Crystal; Symmetry; Case; Theory; Electron mobility μn in the solar cell [cm²/(V s)]; Hole mobility in the cell [cm²/(V s)]
hexagonal CaIn2P2; P63/mmc, no. 194; light: sun, lifetime: 1, gap: HSE06, bands: semilocal; AMSET (on r2SCAN's bands); 253.5; 329.0